Simulation summary

| Formula | Symmetry | Functional | Result |
|---|---|---|---|
| ZrTi3N3 | Cm | DFT-PBEsol | shear modulus μ 130 GPa; Young's modulus of elasticity 327 GPa |
| thallium fluorosilicate (Tl2SiF6) | P-3m1 | r2SCAN+rVV10 | formation energy -2.90 eV atom⁻¹ |